DFT results

Q: What does DFT-PBEsol give for a slab cut parallel to the (100) plane of CaMgBi (about 9 Å thick (on the ordered crystal's own axes), with Sr for the outermost Ca)?
A: The ⟨d_NN⟩ is 3.152 Å, the height difference Δz between the highest and lowest atoms is 7.039 Å and the substituent–host NN distance in the slab is 3.322 Å.